Within PET-OMat-S+D3(BJ) (machine-learned potential), a (11-20) slab of rhombohedral MgO2Zn in R3m (9.7 Å thick film) is found to have a surface energy per unit area of 1.45 J/m2.

A (10-10) slab of trigonal MoN2Ta in P-3m1 (5.0 Å thick film) was studied in PBE+rVV10L (remark: doubtful: it includes the strain energy of another functional's geometry), where its surface energy per unit area equals 2.23 J/m2.

A (0 0 1) slab of tetragonal AlN2Sc in I4_1/amd (8.4 Å thick film) was studied in WC (remark: doubtful: it includes the strain energy of another functional's geometry), where its surface energy per unit area equals 1.54 J/m2.

Within DFT-r2SCAN, the (110) surface of Ta2Nb3CN4 in I4/mmm (4.4 Å film) (remark: doubtful: it includes the strain energy of another functional's geometry) is found to have a surface energy per unit area of 1.27 J/m2.

A (11-20) slab of wurtzite AlP (7.8 Å thick film) was studied in PET-OMAD-S+D3(BJ) (machine-learned potential), where its surface energy per unit area equals 1.21 J/m2.

A (0 0 1) slab of cubic SnTe2 in Pa-3 (11.2 Å thick film) was studied in DFT (LDA) (remark: doubtful: it includes the strain energy of another functional's geometry), where its surface energy per unit area equals 0.24 J/m2.

A (11-20) slab of rhombohedral GdRbS2 in R-3m (4.1 Å thick film) was studied in PET-OMat-S+D3(BJ) (machine-learned potential), where its surface energy per unit area equals 0.64 J/m2.

A (0 0 1) slab of stishovite (O2Si) in P4_2/mnm (8.1 Å thick film) was studied in DFT-PBE, where its surface energy per unit area equals 2.47 J/m2. Experiment gives O2Si (phase not stated) a mean surface energy of 0.307 J/m² (silica).

A (1 0 0) slab of orthorhombic FeNi3 in Pmmn (4.1 Å thick film) was studied in DFT-PBE, where its surface energy per unit area equals 1.96 J/m2.

Within DFT-PBE, a (0 1 0) slab of orthorhombic AlAsIn2Sb2 in Imm2 (6.6 Å thick film) (remark: doubtful: it includes the strain energy of another functional's geometry) is found to have a surface energy per unit area of 0.45 J/m2.

A (0 0 1) slab of fcc Cu (5.4 Å thick film) was studied in DFT (LDA) (remark: doubtful: it includes the strain energy of another functional's geometry), where its surface energy per unit area equals 1.92 J/m2. Measurements on Cu (Fm-3m) find a mean surface energy of 1.725 J/m² (crystal-vapor).

Within MACE-MPA-0 (machine-learned potential), a (0001) slab of ilmenite-type CdO3Sn (5.0 Å thick film) is found to have a surface energy per unit area of 0.60 J/m2.